First-principles data

r2SCAN run on a-InGaZnO₄, O atom (bonded to 2 In and 2 Zn; 3.69 Å from the defect) at an O vacancy (charge 0; the missing O was bonded to 3 In and 1 Zn; nearest metals Zn at 1.6 Å, In at 2.0 Å, In at 2.3 Å, In at 2.5 Å and Zn at 3.0 Å) (remark: such values missed their lab check; a learned potential made the glass) finished: electric quadrupole coupling constant C_Q of the O-17 nucleus = -3.09 MHz, η_Q = 0.61